First-principles data

With r²SCAN with semicore states, we obtain for an O atom (bonded to 1 In and 3 Ga at 1.89 to 2.46 Å) in amorphous In-Ga-O with In:Ga = 1:5 (no defects, quench #4) (remark: such values missed their lab check; a learned potential made the glass) a NQCC C_Q for ¹⁷O of -2.16 MHz.

Calculations on an O atom (bonded to 2 In, 1 Ga and 1 Zn; 3.22 Å from the defect) at an O vacancy holding one H (charge +1; as H on metal; the missing O was bonded to 3 In and 1 Zn; nearest metals In at 2.1 Å, In at 2.2 Å, Zn at 2.6 Å, In at 2.7 Å and Zn at 2.9 Å) in amorphous In-Ga-Zn-O (In:Ga:Zn = 3:1:1) with HSE06 on r²SCAN geometries (remark: such values missed their lab check; a learned potential made the glass) yield a NQCC C_Q for ¹⁷O of -2.16 MHz.

With HSE06 on r²SCAN geometries, we obtain for an O atom (bonded to 2 In and 1 Ga; 2.62 Å from the defect) at an O vacancy holding one H (charge +1; as H on metal; the missing O was bonded to 1 In and 2 Ga; nearest metals Ga at 1.9 Å, In at 2.3 Å, Ga at 2.8 Å, In at 3.5 Å and In at 3.6 Å) in amorphous In-Ga-O with In:Ga = 1:1 (remark: such values missed their lab check; a learned potential made the glass) a NQCC C_Q for ¹⁷O of 5.47 MHz.

With HSE06 on r²SCAN geometries, we obtain for an O atom (bonded to 1 In and 3 Zn; 2.65 Å from the defect) at interstitial H (charge -1; as a hydroxyl; nearest metals Zn at 2.4 Å, Zn at 2.5 Å, Zn at 2.8 Å, Zn at 2.8 Å and Zn at 2.8 Å) in amorphous In-Zn-O with In:Zn = 1:1 (remark: such values missed their lab check; a learned potential made the glass; it may ionize in a larger cell; metals trap two of the electrons, and in HSE06 such forms are almost never as stable as charge +1; the sign means little, as η is near 1) a NQCC C_Q for ¹⁷O of 2.13 MHz.